Computed values

r2SCAN gives Al2Nb3C [P4132] (remark: metallic, and in good metals electrons carry most of the heat) a B/G of 1.61, a longitudinal wave velocity of 7.54 km/s, a transverse wave speed cT of 4.39 km/s, an average sound speed v_avg of 4.87 km/s, a θD of 589 K and a κL,min of 1.5 W/(m·K).